Calculated properties

Si (Fd-3m, No. 227), Si-site S at the (111) ESF, net charge 0 e by r2SCAN (VASP) => relaxation volume far from the fault -1.2 Å3
theta-Al2O3 (C2/m, No. 12), Si_Al–V_Al, minimum-energy configuration at every charge state by HSE (remark: not checked against measurements) => relaxation volume in charge state -2 with the Fermi level at the valence band maximum -2.5 Å3, relaxation volume at charge -2, Fermi level at the bottom of the conduction band -17.0 Å3, strain derivative of the defect formation energy, dE_f/dε, for biaxial tension in the (001) plane, q = -2, EF at the VBM 154 meV/%, strain derivative of the defect formation energy under uniaxial tension along [100], charge state -2, Fermi level at the VBM -86 meV/%